Computed values

According to RPBE ΔSCF on r²SCAN+rVV10 geometries, a surface Co atom (bonded to 9 Co, and to C of the adsorbate; level with the adsorbate-free surface's top heavy atom) beside reacted thiophene (rearranged) on clean Co(0001) (adsorbed at a surface density of 1.19 × 10¹⁴ per cm²) (remark: its lab check passed, but had no case like this; other products may be lower; about the mean of a spin-split line) has an E_B(Co 2p3/2) − E_B(substrate Co 2p3/2) of -0.03 eV.

At the PBEsol + a wind-force scattering model level, a single Al self-diffusion hop by the vacancy mechanism in HfAl (space group Cmcm) (jump distance 4.27 Å, fractional displacement (0, 0, 1)) (remark: the same calculation in r2SCAN missed its lab check; another atom leaves its site on the way; its sign is often wrong in transition metals) shows a K (= Z*_w·ρ, j ∥ jump direction, negative along the electron flow) of -61 μΩ cm.

According to HSE06 on r²SCAN geometries, an O atom (neighbours Zn at 1.94 Å (which has 3 O), Zn at 1.96 Å (4 O), In at 2.16 Å (3 O), In at 2.17 Å (5 O); 2.89 Å from the defect) at an O vacancy holding one H (charge -1; as H on metal; the missing O was bonded to 3 In and 1 Zn; nearest metals Zn at 1.8 Å, In at 2.2 Å, In at 2.7 Å, In at 2.8 Å and In at 3.4 Å) in In-Ga-Zn oxide (amorphous, 2:1:1 metal atomic ratio) (remark: such values missed their lab check; a learned potential made the glass; it may ionize in a larger cell; metals trap two of the electrons, and in HSE06 such forms are almost never as stable as charge +1) has a C_Q (e²qQ/h) of ¹⁷O of 1.81 MHz and a quadrupole asymmetry parameter η of 0.25.

According to ωB97M-V/SMD//B3LYP-D4, the reaction in which H2O2 in water oxidizes the germanium–silicon bond of the SiGe model cluster GeH3-SiH3 (microsolvated by 3 additional H2O, c(etchant) = 1 mol/L, oxidation in multiple steps) (remark: this method missed its lab check) has a ΔG(separated reactants → reactant complex) at 25 °C of 25.1 kJ mol⁻¹, a free energy ΔG_int at 25 °C of the reaction intermediate prior to bond scission relative to the free reactants of 105.2 kJ mol⁻¹, a Gibbs energy of the second transition state relative to the separated reactants (Ge-O forms, Ge-Si breaks, O-O breaks and H transfer, 25 °C) of 137.8 kJ/mol and a product-complex free energy at 25 °C, referenced to the free reactants of -404.5 kJ mol⁻¹.

According to DFT-r2SCAN, the N–Ga complex (N_O–Ga_Zr) in monoclinic zirconia (space group P21/c) (charge +2, at a 3-fold site of O, C1 symmetry, local vibrational mode: the only one) (remark: its lab check passed, but had no case like this) has a harmonic wavenumber shift Δν for ¹⁵N-for-¹⁴N substitution at the defect's nitrogen atom of -18.0 cm-1 and a Δω_harm (¹⁶O → ¹⁸O at an O site 1.41 Å from the defect N) of -16.2 cm-1.

At the r²SCAN+rVV10 level, a substrate-free film of 12 cation planes cut parallel to (100) from a halite-type GaN crystal (Fm-3m) (bare surfaces) (remark: not checked against measurements) shows an interlayer separation Δz between cation planes 1 and 2 (plane 1 at the surface, two-face average) of 2.054 angstrom, an interlayer separation Δz between cation planes 2 and 3 (plane 1 at the surface, two-face average) of 2.117 angstrom, an interlayer separation Δz between cation planes 3 and 4 (plane 1 at the surface, two-face average) of 2.105 angstrom, an interlayer separation Δz between cation planes 4 and 5 (plane 1 at the surface, two-face average) of 2.106 angstrom, an interlayer separation Δz between cation planes 5 and 6 (plane 1 at the surface, two-face average) of 2.107 angstrom and an interlayer separation Δz between cation planes 6 and 7 (plane 1 at the surface, two-face average) of 2.106 angstrom.

According to r²SCAN+rVV10, anatase TiO2:Hf (6 Hf_Ti per 8 f.u.) (one special quasirandom structure, stress-free, space group C2/m) (remark: not checked against measurements) has an average length of the bonds to titanium of 1.973 angstrom, a shortest Ti–ligand distance of 1.937 angstrom, an effective coordination number (ECoN) of Ti of 5.9, a maximum displacement d_max of Ti from its ideal site of 0.05 angstrom, an average length of the bonds to hafnium of 2.067 angstrom and a shortest Hf–ligand distance of 2.025 angstrom.

According to DFT-r2SCAN, an O atom (bonded to 4 Zn; 2.83 Å from the defect) at an O vacancy holding one H (charge -1; as H on metal; the missing O was bonded to 4 Zn; nearest metals Zn at 1.7 Å, Zn at 2.1 Å, Zn at 2.2 Å, Zn at 2.7 Å and Ga at 3.1 Å) in gallium zinc oxide (amorphous, 1 Ga per 5 Zn) (remark: not checked against measurements; a learned potential made the glass; it may ionize in a larger cell; metals trap two of the electrons, and in HSE06 such forms are almost never as stable as charge +1; without the cell's charged background, about 0.2 eV higher per unit of positive charge; with the core hole its sign may differ) has an initial-state O 1s core-level binding energy shift relative to the O average in the defect-free film of 0.03 eV and an initial-state oxygen 1s core-electron binding energy minus that of the same atom without the defect of 0.06 eV.